α-Al<sub>2</sub>O<sub>3</sub>, Zr<sub>Al</sub> center, μ<sub>tot</sub>(q = 0) = 1 μB, μ<sub>tot</sub>(q = -1) = 2 μB by HISS (remark: such values missed their lab check) → PL FWHM (0 K, hole capture, initial charge -1) 0.71 eV